{"compound": "Mg₂CdHgSe₄", "space_group": "Pm, monoclinic", "system": "+1% biaxial strain in the (100) plane", "method": "PBEsol", "remark": "doubtful", "average ε∞": 6.504, "n∞ (orientational average)": 2.550}
{"compound": "In5P3AsSb", "space_group": "R3m", "method": "r²SCAN0", "calculated minimum direct band gap [eV]": 0.697}
{"compound": "Ti₅VC₆", "space_group": "P3̄m1, trigonal", "method": "PET-OMat-S (machine-learned potential)", "elastic stiffness constant C44 [GPa]": 179.8, "VRH Poisson's ratio": 0.226, "longitudinal sound speed in the polycrystalline material [km s⁻¹]": 9.751, "vt (polycrystal) [km s⁻¹]": 5.800, "θD^el [K]": 887.9}
{"compound": "CoNi2Ru", "space_group": "I4/mmm", "method": "PBEsol", "compression modulus [GPa]": 274}
{"compound": "La₃LuAu₄O₄", "space_group": "I4mm, tetragonal", "method": "OFR2", "remark": "doubtful: the gap is so narrow that the bands may be crossed or inverted", "calculated electronic band gap [eV]": 0.02}
{"compound": "ordered HfSi₀.₅Ge₀.₅", "space_group": "Amm2, orthorhombic", "method": "optB88-vdW", "N(E) within ~0.2 eV of EF [states/eV per atom]": 0.299}
{"compound": "Sr₂GeO₄", "space_group": "Ama2, orthorhombic", "system": "-3% biaxial strain in the (010) plane", "method": "SevenNet-l3i5 (machine-learned potential)", "energy relative to the unstrained structure [meV/atom]": 8.365, "⟨σ∥⟩ (tension positive) [GPa]": -2.752}
{"compound": "LaAu₄", "space_group": "I4/mmm, tetragonal", "method": "PBEsol", "N(E) within ~0.4 eV of EF [states/eV per atom]": 0.380, "modulus of rigidity (Hill average) [GPa]": 19.38, "Hill-averaged Young's modulus [GPa]": 55.05, "elastic stiffness constant C11 [GPa]": 158.8, "elastic stiffness constant C12 [GPa]": 112.7, "elastic stiffness constant C13 [GPa]": 86.81}
{"compound": "Ba5In", "space_group": "P4/mmm", "system": "-2.4% biaxial strain in the (100) plane", "method": "HSE12", "N(E) within ~0.2 eV of EF [states/eV per atom]": 1.056, "energy relative to the unstrained structure [meV/atom]": 5.643, "⟨σ∥⟩ (tension positive) [GPa]": -0.608}
{"compound": "4H-SnS₂", "space_group": "P6₃mc, hexagonal", "system": "+5.4% shear strain between [0001] and [1-100]", "method": "LDA", "lowest optical phonon frequency at Γ (imaginary shown as negative) [1/cm]": 25.30}
{"compound": "Cr₂MoIr₆Zn₃", "space_group": "Cmmm, orthorhombic", "method": "MACE-MPA-0 (machine-learned potential)", "modulus of rigidity (Hill average) [GPa]": 113.5, "Hill-averaged Young's modulus [GPa]": 296.4, "max. Γ phonon freq. (computed cell) [1/cm]": 251.8, "alloy formation enthalpy from the P4/mmm parent compounds MoIr₂Zn and CrIr₂Zn [meV/atom]": 13.71, "VRH Poisson's ratio": 0.306, "longitudinal sound speed in the polycrystalline material [km s⁻¹]": 5.149}
{"compound": "YScInGaN₄", "space_group": "Pm, monoclinic", "method": "PBEsol", "hole conductivity effective mass (directional harmonic mean) [m_e]": 1.200, "modulus of rigidity (Hill average) [GPa]": 38.36, "Hill-averaged Young's modulus [GPa]": 105.2, "max. Γ phonon freq. (computed cell) [1/cm]": 625.7, "alloy formation enthalpy from the Amm2 parent compounds Sc₂InGaN₄ and Y₂InGaN₄ [meV/atom]": 12.69, "VRH Poisson's ratio": 0.371}
{"compound": "V3N", "space_group": "P6322", "system": "on the lattice of Co3N", "method": "PBEsol", "nearest-neighbor distance averaged over all atoms [Å]": 1.854, "average V-site bond length (2 nearest neighbors) [Å]": 1.854}
{"compound": "ordered Cd₀.₇₅Hg₀.₂₅Te", "space_group": "Amm2, orthorhombic", "method": "HSE06", "volume [Å3/atom]": 37.3}
{"compound": "Hf₂Zr₂N₃", "space_group": "I4/mmm, tetragonal", "system": "on the lattice of Hf2Nb2N3", "method": "HSE06", "calculated electronic band gap [eV]": 0.00}
{"compound": "HfTiIr₂Ag₂Ga₂", "space_group": "P4̄m2, tetragonal", "system": "on the lattice of HfTiIr2Cu2Ga2", "method": "PBEsol+DMFT", "calculated electronic band gap [eV]": 0.00}